[r2SCAN+rVV10] wurtzite gallium mononitride: static ε_r = 10; vs experimental value: static permittivity = 9 (300 K)
[r2SCAN, with HSE06's ε∞] MgFeGaO4 (Imma): static ε_r = 13
[r²SCAN] Ga2Si2O7 (C2/c): static ε_r = 7
[r2SCAN+U+rVV10, with HSE06's ε∞] V3MoO6 (No. 146): static ε_r = 14
[r²SCAN] Bi2Si3O9 (No. 176): static ε_r = 10
[r2SCANh] Hg2SnSiP4 (No. 82): static ε_r = 16
[r2SCAN+rVV10] Ag2CdSiTe3Se (No. 8): static ε_r = 11
[r2SCANh] Mg4TiN4 (No. 2): static ε_r = 12
[r2SCANh] Li3Ba2NbN4 (C2/c): static ε_r = 18
[r²SCAN] CuZn2AlTe4 (I-4): static ε_r = 10
[r2SCAN+U] Cu4Mo5O17 (P-1): static ε_r = 15
[HSEsol] Cd4BeTe5 (No. 82): static ε_r = 10
[r²SCAN] VO(AsO4) (Cc): static ε_r = 13
[r²SCAN] CsCu3O2 (No. 164): static ε_r = 8
[r2SCAN+U, with HSE06's ε∞] NaSrVF6 (No. 19): static ε_r = 7
[r2SCAN, with HSE06's ε∞] Li3V4O12 (P1): static ε_r = 32